PBEsol on r2SCAN geometries predicts that an N vacancy (in the electrode's outer plane; nearest its centre are O at 0.3 Å, Ti at 1.9 Å and Ti at 2.0 Å) in a stack of metal-insulator-metal stack of monoclinic (010) HfO2 with (001) TiN electrodes and an additional oxygen dose of 7.5 × 10¹⁴ atoms/cm² (remark: atoms' shifts narrowly missed their lab check; one small model of the interface; includes a wider rearrangement of the stack; atoms move off their sites) has an initial-state O 1s binding-energy shift caused by the defect (one atom 0.3 Å from the defect's centre) of 0.45 eV, an initial-state Ti 2p binding-energy shift caused by the defect (one atom 1.9 Å from the defect's centre) of 0.22 eV, an initial-state Ti 2p binding-energy shift caused by the defect (one atom 2.0 Å from the defect's centre) of 0.10 eV, an initial-state Ti 2p binding-energy shift caused by the defect (one atom 2.1 Å from the defect's centre) of 0.00 eV, an initial-state O 1s binding-energy shift caused by the defect (one atom 2.5 Å from the defect's centre) of 0.21 eV and an initial-state N 1s binding-energy shift caused by the defect (one atom 2.6 Å from the defect's centre) of 0.11 eV.